First-principles data

Formula, Symmetry, System, Functional, Remark, Result, observed
HfNbO₄, "I4₁md, no. 109", -, r²SCAN+rVV10, -, G 83 GPa; Young's modulus of elasticity 224 GPa, -
rocksalt InTe, -, -, RPBE, on (100), electrochemical double layer capacitance per unit area at the RPBE level 16.8 μF/cm²; potential of zero charge (RPBE) -0.35 V, -
Ta₄Ga₂N, "Pbam, no. 55", -, DFT-r2SCAN, -, G 113 GPa; Young's modulus of elasticity 288 GPa, -
MgRu₂Sb, "Fm3̄m, no. 225", (111) surface plane, DFT-PBEsol, -, surface energy per unit area 2.02 J/m², -
Cu2CdSiS4, Pmn21, -, DFT-r2SCAN, -, ion-clamped dielectric constant (r²SCAN) 6.75, -
CoCd₃In₈Sn₄As₁₆, "I4̄m2, no. 119", (103) surface plane, r²SCAN+rVV10, -, surface energy per unit area 0.79 J/m², -
TiRh₄Be₃, "P4/mmm, no. 123", (211) surface plane, DFT-r2SCAN, -, surface energy per unit area 2.72 J/m², -
Sc₄AgCd₃, "P4/mmm, no. 123", (110) surface plane, DFT-r2SCAN, -, work function 3.89 eV, -
LaPd₂GaSi, "P4/nmm, no. 129", (112) surface plane, DFT-r2SCAN, -, surface energy per unit area 1.15 J/m², -
Ca2HfO4, Pbam, (111) surface, DFT-r2SCAN, -, ionisation energy 4.93 eV, -
Nb₅Sb₄, "I4/m, no. 87", -, r²SCAN+rVV10, -, elongation ratio of the Wulff shape 1.75; flatness of the minimum-surface-energy crystal shape 1; Wulff area fraction of the main facet family 63 %; ⟨γ⟩_Wulff 1.214 J/m²; formation energy ΔEf for a 5 nm crystallite -0.157 eV per atom; sphericity (Wulff construction) 0.86, -
Ag₂CdSiTe₃Se, "Cm, no. 8", -, DFT-r2SCAN, -, ion-clamped dielectric constant (r²SCAN) 8.81, -
ScSn₃, "Pm3̄m, no. 221", -, r²SCAN+rVV10, -, ρ 6.96 g/cm³; ΔE vs. competing phases 130 meV atom⁻¹; cohesion energy 3.92 eV per atom; density of states at the Fermi level 0.61 per eV per atom, -
Cu7S4, Pnma, -, DFT-HSE06, -, magnetic moment per atom 0.00 Bohr magnetons per atom, -
SiTe, "Cmc2₁, no. 36", (010) surface plane, r²SCAN+rVV10, -, electron affinity Eea calculated with a semilocal XC functional 4.02 eV; depth of the valence band maximum below the vacuum level in semilocal DFT 4.67 eV, -
CaZr2N3, Pnma, (010) surface, DFT-r2SCAN, -, work function 1.99 eV, -
Th2Ni5B4, C2/m, -, DFT-r2SCAN, -, magnetic moment per atom 0.00 Bohr magnetons per atom, -
gamma-Ca₂SiO₄, "Pnma, no. 62", -, DFT-r2SCAN, -, high-frequency dielectric constant 2.82; lowest optical phonon frequency ω_opt(Γ) 77 cm-1; maximum zone-center phonon frequency with LO-TO splitting 1013 cm-1, -
ordered Ga₁.₅Al₀.₅O₃, "P1̄, no. 2", interstitial copper atom, a hydrogen-like model (on r²SCAN's band mass), a hydrogen-like estimate, donor level below the CBM 0.04 eV, -
HfWRe, Cmcm, no spin, DFT-r2SCAN, -, atomic volume 16.9 Å3/atom, -
CsSrBr₃, "Pnma, no. 62", -, r²SCAN+rVV10, -, atomic volume 39.8 Å3/atom, -
Ti6ZnSn, Pm-3, -, DFT-r2SCAN, -, heat of formation -0.20 eV per atom, -
YB12, Fm-3m, (331) surface, r²SCAN+rVV10, -, work function 3.96 eV, YB12 (Fm-3m): work function 4.59 eV (298 K)
TiCu₃Zn, "Pnma, no. 62", -, DFT-r2SCAN, -, heat of formation -0.12 eV per atom, -